GaAlNP [P3m1] (-2% biaxial strain in the (0001) plane) was studied in PBEsol, where its energy relative to the unstrained cell equals 10.17 meV/atom and its mean in-plane stress, positive in tension equals -5.525 GPa. chalcopyrite MgSiN2 [I-42d] (+1.6% uniaxial strain along [001]) was studied in PBE, where its mean transverse strain equals -0.599 %.